Simulation summary

Calculations on Sn-site Li in BaSn3O4 [P-62c] (1 out of 12) with DFT-HSE06 yield a calculated maximum gap around the Fermi energy of 2.513 eV and a calculated energy of the lowest unoccupied state relative to the highest occupied state of 0.000 eV.